individual Ir atom on the (100) surface of Pd | DFT (PBEsol) | distance to the nearest Pd atom (at the easiest hop's saddle) 2.36 Å | height above the clean surface's outermost atom (at the easiest hop's saddle) 1.67 Å | Bader charge (at the easiest hop's saddle) -0.03 e | magnitude of its Hirshfeld spin moment (at the easiest hop's saddle) 1.45 μB